La$_{4}$IrS$_{3}$ (No. 65) by r2SCAN+rVV10 → DOS(E$_{F}$) (with SOC) 0.61 per eV per atom, cohesive energy with SOC 6.07 eV atom⁻¹
Rb2CaInBr5 (Cmc21) by r2SCAN+rVV10 → atomic volume 36.7 Å^3/atom
Y$_{3}$MgNi$_{14}$ (No. 160) by r2SCAN meta-GGA → total magnetic moment per atom 0.23 μB per atom
Pd$_{8}$Sn$_{2}$Sb (No. 71) by r2SCAN meta-GGA → atomic volume 16.9 Å^3/atom
YCo$_{3}$GeB (No. 191) by r2SCAN meta-GGA (remark: metallic, and in good metals electrons carry most of the heat) → B/G 1.66, longitudinal sound velocity 6.48 km s⁻¹, v$_{t}$ 3.74 km s⁻¹, mean acoustic wave velocity 4.16 km s⁻¹, θ$_{D}$ 534 K, κ$_{ph}$,min 1.4 W/mK
ZnHfN2 (P3m1) by HSE06 hybrid DFT → calculated E$_{g}$ (direct) 3.73 eV, calculated band gap including spin-orbit coupling 3.30 eV, calculated E$_{g}$^dir (with SOC) 3.68 eV
Ca$_{2}$Cu$_{4}$In$_{3}$ (No. 64) by r2SCAN meta-GGA → plasma frequency 4.45 eV, r.m.s. Fermi speed 6.27 ×10⁵ m/s, bulk resistivity × electron mean free path 16.5 ×10⁻¹⁶ Ω m², ħω_p,min 4.30 eV, maximum Drude plasma frequency 4.59 eV, resistivity × MFP along the best axis 16.1 ×10⁻¹⁶ Ω m²
Li2TeCl6 (P-31m) by r2SCAN + spin-orbit coupling → valence-band spin splitting 0.00 meV, spin-splitting parameter α of the valence band 0.00 eV Å, Δ$_{SO}$ (conduction band) 0.66 eV, conduction-band spin splitting 0.00 meV, conduction band spin splitting parameter α$_{c}$ 0.00 eV Å
Ba$_{3}$Y$_{2}$Cu$_{2}$PtO$_{10}$ (No. 12) by HSE06 hybrid DFT → calculated bandgap energy 3.48 eV
Sc6Ag5Zn (Immm) by r2SCAN meta-GGA → N(E$_{F}$) 0.66 per eV per atom
FeGeO$_{3}$ (No. 15) by r2SCAN+U → Ge–O nearest-neighbor distance 1.73 angstrom, Fe–O nearest-neighbor distance 2.07 angstrom
Gd2YMg3Pd2Au (Amm2) by r2SCAN meta-GGA → zz component of the Pd electric-field-gradient tensor in its principal axis system 8.28 ×10²¹ V/m², asymmetry parameter of the electric field gradient at Pd 0.19, absolute value of eQV_zz/h at the palladium nucleus 132 MHz, position of the highest-frequency peak in the palladium NQR spectrum 39.3 MHz
Fe2Pt9Ga (P4/mmm) by r2SCAN meta-GGA → atomic volume 14.8 Å^3/atom
Y4SiS3 (Pm-3m) by r2SCAN meta-GGA → zz component of the Si electric-field-gradient tensor in its principal axis system 0.00 ×10²¹ V/m², zz component of the S electric-field-gradient tensor in its principal axis system 1.44 ×10²¹ V/m², asymmetry parameter of the electric field gradient at S 0.00, absolute value of eQV_zz/h at the sulfur nucleus 2.42 MHz, position of the highest-frequency peak in the sulfur NQR spectrum 1.21 MHz
SrZn$_{2}$Al$_{4}$ (No. 65) by r2SCAN meta-GGA → zinc 3d occupation number per atom 9.9, occupied Zn 3d band centre relative to E$_{F}$ -7.74 eV, aluminum 3p occupation number per atom 2.4, occupied Al 3p band centre relative to E$_{F}$ -3.76 eV
In2CrF5 (P-1) by r2SCAN+U → Bader volume averaged over In sites 27.4 Å3, Bader volume averaged over Cr sites 7.5 Å3, Bader volume averaged over F sites 14.0 Å3